Calculated properties

## Hf3 Pt2 Zr2 (space group C2/m, monoclinic)
DFT-r2SCAN results
D(E$_F$): 0.78 per eV per atom

## B1 Pd3 (space group Imm2, orthorhombic)
DFT-r2SCAN results
D(E$_F$): 0.30 per eV per atom

## β-ZrSi (space group Cmcm)
DFT-r2SCAN results
D(E$_F$): 0.24 per eV per atom

## Au4 Ga4 La1 (space group P4$_2$/nmc, tetragonal)
DFT-r2SCAN results
D(E$_F$): 0.40 per eV per atom

## TiVW (space group Imma)
DFT-r2SCAN results
D(E$_F$): 1.50 per eV per atom

## mercury selenide (HgSe) (space group Pmmn, orthorhombic)
r2SCAN+rVV10 results
D(E$_F$): 0.001 per eV per atom

## HfTi2Pt9 (space group P4/mmm)
DFT-r2SCAN results
D(E$_F$): 0.15 per eV per atom

## HfCr6Ge6 (space group Amm2)
DFT-r2SCAN results
D(E$_F$): 0.49 per eV per atom